Calculated properties

compound  system  theory  d(C–F) in the adsorbate [Å]
Al(C2H5)2(hfac) adsorbed on Al-terminated θ-CuAl2(001)  hfac: hexafluoroacetylacetonate  rev-vdW-DF2  1.36